DFT results

r2SCAN+rVV10 gives the etch step (*O)SiF3 + HF(g) → *OH + SiF4(g) (HF breaking the last Si-O back bond; once the site has reacted with 1 HF) on α-quartz SiO2(0001) with 9.7 F per nm² (1.44 nm² cell) (remark: this method missed its lab check on barriers) an E<sub>act</sub> (adsorbed reactants → TS) of 1.08 eV, a saddle-point energy relative to the separated-reactant asymptote of 0.76 eV and an energy barrier for the back reaction from the adsorbed product complex of 1.32 eV.
RPBE//rev-vdW-DF2 gives the reaction Mo(C6H6)2(g) + 6 H2(g) → Mo(s) + 6 C2H4(g) (remark: this method missed its lab check, putting depositions too far uphill) an E<sub>elec</sub>(products) − E<sub>elec</sub>(reactants) of -1.30 eV, a free energy change of the reaction at 200 °C, 1 bar of each gas of -1.02 eV, a free energy change of the reaction at 300 °C, 1 bar of each gas of -1.14 eV and a free energy change of the reaction at 400 °C, 1 bar of each gas of -1.23 eV.
rev-vdW-DF2//r2SCAN+rVV10 predicts that the reaction [C4H9S]* + MoO2Cl2 → Cl* + [C4H9S]MoO2Cl at a full inhibitor layer of butanethiol (bound by BuSH + OH* → C4H9S* + H2O; 3.3 per nm²) on amorphous HfO2 with 6.7 OH per nm² (1.19 nm² cell) (remark: not checked against measurements; from a constrained structure, not a true saddle; one patch of a glass that a learned potential made; the constraint may raise the top; the products lie above the transition state) has a ΔE‡ relative to the separated reactants of -0.49 eV.
r2SCAN+rVV10 gives one Li atom on free-standing monolayer 1H-MoSe2 with a vacancy of one Mo and all its six Se neighbours (where it lands, in a periodic sheet of 74 atoms) a highest occupied molecular orbital (HOMO) energy with respect to the vacuum on the atom's side of the sheet of -5.37 eV and a LUMO energy relative to the vacuum level on the atom's side of -5.18 eV.
ωB97X-D3(BJ) gives gaseous ZnMe(SiH3)⁻ (doublet, anion of: methyl(silyl)zinc) (remark: the ion is at best metastable) a ZPE of 1.561 eV.
DFT (LDA) gives wurtzite Al<sub>0.83</sub>Sc<sub>0.17</sub>N with 8.33% Y on the cation sublattice (stress-free, one quasi-random Al36Sc8Y4N48 cell, lowest unconstrained path found for polarization reversal in 48 formula units) (remark: not checked against measurements) a polarization reversal barrier of 64.2 meV per formula unit.
B2GP-PLYP-D3(BJ)//ωB97X-D3(BJ) predicts that the gas-phase dissociation Hf(SH) → Hf + SH (remark: not checked against measurements; spin-contaminated; an atom's spin-orbit lowering may be too small; the neutral has a lower form) has a ΔE<sub>diss</sub>(0 K) of 3.80 eV.
B2GP-PLYP-D3(BJ)//ωB97X-D3(BJ) gives the gas-phase dissociative electron attachment e⁻ + SiH2Me → SiHMe⁻ + H (remark: not checked against measurements) a thermodynamic threshold energy at 0 K of 2.22 eV.
r2SCAN ΔSCF predicts that a Ga atom (neighbours O at 1.84, 1.86, 1.86 and 1.87 Å; nearest metal In at 2.94 Å) in amorphous In-Ga-Zn oxide (In:Ga:Zn = 2:1:1) (defect-free, quenched sample 7) (remark: not checked against measurements; a learned potential made the glass) has a Ga 2p core-level binding energy shift relative to the Ga average in the defect-free film of -0.14 eV.
optB88-vdW//r2SCAN+rVV10 gives the reaction SiMe2Cl2 → SiC2H6* + Cl* + Cl* (SiMe2Cl2 = dichlorodimethylsilane) on bare ruthenium(0001) (1.01 nm² cell) (remark: not checked against measurements) a reaction energy to the adsorbed products relative to the separated reactants (annealed surface) of -2.75 eV.
r2SCAN ΔSCF gives a Zr atom (bonded to 6 O at 2.02 to 2.16 Å; 3.4 Å from the defect's centre; 3.0 Å into the orthorhombic Hf0.5Zr0.5O2 from the electrode's outer plane that the polarization points towards) at Cl on O's site (1.5 Å into the orthorhombic Hf0.5Zr0.5O2 from the electrode's outer plane that the polarization points towards) in a stack of orthorhombic Hf0.5Zr0.5O2 between W(001) electrodes with 6.0 more O per nm² (remark: atoms' shifts narrowly missed their lab check; one small model of the interface; the stack has a lower, rebuilt form; includes a wider rearrangement of the stack; without the defect, a final state screened by an electron from the metal, up to 1 eV under the poorly screened one; a final state screened by an electron from the metal, up to 1 eV under the poorly screened one) a ΔE<sub>B</sub>(Zr 3d) relative to the same atom in the defect-free system of 0.27 eV.
HISS gives an O vacancy occupied by a single H atom in amorphous In-Ga-Zn-O (In:Ga:Zn = 1:1:2) (remark: a learned potential made the glass; not checked against measurements) a standard deviation over sites of the lowest single-hop barrier, charge +1, from H on metal to a hydroxyl of 0.37 eV and a spread (1σ) over sites in the smallest single-hop diffusion barrier of H among the cations, charge state +1 of 0.84 eV.
r2SCAN on HSE06 geometries predicts that Cu on the Ti site in anatase (TiO<sub>2</sub>) (charge +1, spin 2, about Cs symmetry, nucleus: O with 2 Ti at 1.89 to 1.96 Å and 1 Cu at 1.95 Å, 1.95 Å from the atom with the most spin, mean of 2 alike) (remark: a lower, rearranged state exists; in a test radical the isotropic part was over 25% off the all-electron value) has an isotropic ¹⁷O hyperfine constant A<sub>iso</sub> of -20.0 MHz and an electron–nuclear dipolar coupling constant T for ¹⁷O (A∥ = A<sub>iso</sub> + 2T) of -5.78 MHz.
binary-encounter-Bethe (BEB) theory on Hartree-Fock orbitals with an ωB97M-V threshold predicts that gaseous ScOF (name: fluorooxoscandium) (remark: not checked against measurements; Hartree-Fock's electronic state may differ from DFT's) has a σ<sub>ion</sub> (total, electron impact, 70 eV) of 6.43 Å², a σ<sub>ion</sub> (total, electron impact, 100 eV) of 6.56 Å², a σ<sub>ion</sub> (total, electron impact, 200 eV) of 5.65 Å², a σ<sub>ion</sub> (total, electron impact, 500 eV) of 3.56 Å² and a σ<sub>ion</sub> (total, electron impact, 1000 eV) of 2.23 Å².
r2SCAN+rVV10 gives polar orthorhombic HfO<sub>2</sub> (Pca2₁) with N on 6.25% of anion sites, charge-compensated by vacancies on 3.12% of O sites (stress-free, Hf32O58N4 cell) an effective coordination number around Hf of 6.6, a mean bond length of hafnium atoms of 2.132 angstrom, an effective coordination number around O of 3.4, a mean bond length of oxygen atoms of 2.130 angstrom, an effective coordination number around N of 3.7 and a mean bond length of nitrogen atoms of 2.159 angstrom.
rev-vdW-DF2//r2SCAN+rVV10 predicts that the reaction [C4H10O3P]H* + Ru(EtCp)2 → [C4H10O3P]Ru(EtCp)* + EtCpH (Ru(EtCp)2 = bis(ethylcyclopentadienyl)ruthenium) at a full inhibitor layer of butylphosphonic acid (bound by BuPO3H2 + OH* → PC4H10O3* + H2O; 4.5 per nm²), less one molecule per cell, on hydroxylated m-ZrO<sub>2</sub>(-111), bridging OH coverage 4.5 nm⁻² (1.33 nm² cell) (remark: not checked against measurements; from a constrained structure, not a true saddle; the reference layer relaxed to a lower form) has a ΔE‡ relative to the separated reactants of 2.05 eV and a surface reaction barrier starting from the adsorbed state of 2.94 eV.